crystal & symmetry & case & functional & remark & computed VBM–CBM gap [eV] & experiment \\
\hline
RuTiWV & No. 216 & - & OFR2 & - & 0.0 & - \\
H & Pa-3 & at 1 GPa & HSE06+D3 & doubtful: two programs disagree under rVV10 & 10.4 & H2 (solid, P63/mmc) at ambient pressure: band gap 15.0 eV (solid molecular hydrogen) \\